Simulation summary

When the Sr-Ca-Pd compound Sr2CaPd2 in #127 is calculated with r2SCAN, the interband contribution to ε2 at 0.5 eV is 64, the interband contribution to ε2 at 0.75 eV is 38, the interband contribution to ε2 at 1 eV is 29, the interband contribution to ε2 at 1.25 eV is 32, the interband contribution to ε2 at 1.5 eV is 17 and the interband contribution to ε2 at 2 eV is 13.
We ran r2SCAN on the Co-Ni-Cu compound Co2Ni3Cu in #123 and found that its width of the photon-energy range with hyperbolic dispersion is 0.00 eV and its mean imaginary part of the interband dielectric function from 800 to 2500 nm is 39.
We ran r2SCAN on the V-W-Ru compound V3W2Ru in #123 and found that its C_abs/V of a small sphere in water (400–700 nm) is 9.4 μm²/μm³ and its C_abs/V of a small sphere in water (700–1350 nm) is 3.8 μm²/μm³.
When 54R-ZnS in R3m is calculated with r2SCAN, the mean atoms-in-molecules (AIM) basin volume for Zn is 13.1 Å3 and the mean atoms-in-molecules (AIM) basin volume for S is 26.0 Å3.
When Ga8As7P in F-43m is calculated with r2SCAN, the bulk modulus K is 74 GPa.
We ran r2SCAN+rVV10 on antimony-121 Mössbauer spectra of HgSbTe3Tl in #36 and found that its Sb isomer shift δ (vs. InSb) is -6.34 mm/s, its Sb quadrupole coupling constant is -0.95 mm/s, its Vzz at the Sb nucleus is 2.16 ×10²¹ V/m² and its asymmetry parameter of the electric field gradient at Sb is 0.96.
We ran r2SCAN on AsGe3Ir4La2 in #115 and found that its mean Bader effective charge QB of La is 1.64 e, its mean Bader effective charge QB of Ir is -1.01 e, its mean Bader effective charge QB of Ge is 0.28 e and its mean Bader effective charge QB of As is -0.09 e.
When the La-Ag-In compound La3Ag3In8 in #71 is calculated with r2SCAN, the lightness (L*) is 81, the redness (a*) is 1, the yellowness (b*) is 1 and the C* (CIELAB color) is 1.